Calculated properties

TaNbS2Se2 (Cm), ultrathin sheet, 2-layer slab
functional: rev-vdW-DF2
work function: 5.97 eV

γ-TiCu (P4/nmm), (001) surface, 11.7 Å film
functional: LDA
work function: 3.55 eV

SnHgS2 (R3m), ultrathin sheet, 3-layer slab
functional: LDA
remark: doubtful
work function: 6.39 eV

rock-salt TiC (Fm-3m), (110) surface, 9.2 Å film
functional: vdW-DF2
work function: 3.89 eV
measured: work function 3.7 eV ((110) face)

HfTiSi4 (C2/m), (001) slab, t_film = 7.2 Å
functional: PBE
work function: 4.25 eV

rutile VO2, (100) slab, t_film = 9.1 Å
functional: r²SCAN
work function: 5.96 eV
measured: VO2 (P21/c): work function 4.81 eV

Pb (Fm-3m), (001) surface, 12.3 Å film
functional: PW91
work function: 3.78 eV
measured: Pb (Fm-3m): work function 4.1 eV (approximate value, photoelectric)

3R-CaSi2 (R-3m), (10-11) slab, t_film = 9.7 Å
functional: PBE
work function: 3.91 eV

Ni2InBi (Pmn21), (100) surface, 6.0 Å film
functional: PBEsol
work function: 4.46 eV

TiWRuCu (P4mm), (110) slab, t_film = 6.6 Å
functional: PBEsol
work function: 4.84 eV

HfZrC2 (P4/nmm), (100) slab, t_film = 4.9 Å
functional: PBEsol
work function: 3.61 eV

VCoSi (Pnma), (100) slab, t_film = 11.8 Å
functional: WC
work function: 4.73 eV

CoNiSi2 (Pmc21), (010) slab, t_film = 11.5 Å
functional: PBEsol
work function: 4.25 eV

PtNiSi2 (P4mm), (110) surface, 6.9 Å film
functional: LDA
remark: doubtful
work function: 5.19 eV

AgCu (C2/m), (001) surface, 4.3 Å film
functional: vdW-DF-C09
remark: doubtful
work function: 4.62 eV

Zr2TiNbN4 (C2/m), (010) slab, t_film = 7.9 Å
functional: PBEsol
work function: 2.69 eV